Simulation summary

Formula	Space group	Case	Functional	Remark	Result
CdGaBiTe	R3m	on the lattice of CdAlBiTe	DFT (r2SCAN)	-	mean distance to the nearest neighbour 2.742 Å; mean distance from the Ga site to its 4 nearest neighbours 2.743 Å
tetragonal AuCoP	P4/nmm	using the RhCoP cell parameters	DFT (r2SCAN)	-	mean distance to the nearest neighbour 2.218 Å; mean distance from the Au site to its first shell of neighbours 2.355 Å
1T-TiS2	P-3m1	+2% uniaxial strain along [11-20], other dimensions held	r²SCAN+D3(BJ)	-	mean distance to the nearest neighbour 2.413 Å; shortest distance from Ti to its first shell of neighbours 2.413 Å; longest distance from Ti to its first shell of neighbours 2.430 Å
rhombohedral InAl2	R-3m	-	DFT (r2SCAN)	doubtful: two programs disagree under PBEsol	mean distance to the nearest neighbour 2.776 Å
orthorhombic HfCrPt4	Pmmm	using the HfMoPt4 cell parameters	DFT-PBEsol	-	mean distance to the nearest neighbour 2.750 Å; mean distance from the Cr site to its 12 nearest neighbours 2.774 Å
rhombohedral ordered In0.25Ga0.75N	R3m	strained +2.25% in shear between [1-100] and [11-20]	hybrid DFT (HSE06)	-	mean distance to the nearest neighbour 1.958 Å; shortest distance from In to its first shell of neighbours 2.077 Å; longest distance from In to its first shell of neighbours 2.162 Å
trigonal Ti2SnSSe5	P3m1	using the Hf2SnSSe5 cell parameters	r²SCAN+D3(BJ)	-	mean distance to the nearest neighbour 2.608 Å; mean distance from the Ti site to its 6 nearest neighbours 2.578 Å
triclinic GaPOS3	P1	+2.4% strain along [001], no Poisson relaxation	DFT (r2SCAN)	-	mean distance to the nearest neighbour 1.857 Å; shortest distance from S to its first shell of neighbours 2.044 Å; longest distance from S to its first shell of neighbours 2.293 Å
rhombohedral LaPtCu2	R3m	using the LaNiCu2 cell parameters	DFT (r2SCAN)	-	mean distance to the nearest neighbour 2.571 Å; mean distance from the Pt site to its 10 nearest neighbours 2.749 Å
2H-SnS2	P-3m1	-3% uniaxial strain along [1-100], other dimensions held	r²SCAN+D3(BJ)	-	mean distance to the nearest neighbour 2.531 Å; shortest distance from S to its first shell of neighbours 2.531 Å; longest distance from S to its first shell of neighbours 2.564 Å
cubic ZrIrZnIn	F-43m	+2% strain along [110], no Poisson relaxation	DFT (r2SCAN)	-	mean distance to the nearest neighbour 2.817 Å; shortest distance from In to its first shell of neighbours 2.816 Å; longest distance from In to its first shell of neighbours 2.870 Å
orthorhombic PbZnSe2	Pmn21	using the HgZnSe2 cell parameters	DFT (r2SCAN)	-	mean distance to the nearest neighbour 2.509 Å; mean distance from the Pb site to its 4 nearest neighbours 2.949 Å